[PBEsol] CoNi [Pmma, No. 51], partner: MgO(001): work of adhesion to MgO(001) by PBEsol = 1.78 J/m², wetting ratio with MgO(001) by PBEsol = 0.30